Simulation summary

[r²SCAN] GdScMg6 (Fm-3m): compression modulus = 42 GPa
[GGA-PBE] V3O5F (Pmn21): net magnetic moment μ = 0.44 Bohr magnetons per atom